Computed values

Ag2CdTiS2Te2 [Fmm2] by DFT-PBEsol (remark: without LO-TO splitting) => highest zone-center phonon frequency 396 cm⁻¹
CuGa3As2Te2 [P-4m2], +1% biaxial strain in the (110) plane, other dimensions held by DFT-PBEsol (remark: without LO-TO splitting) => highest zone-center phonon frequency 247 cm⁻¹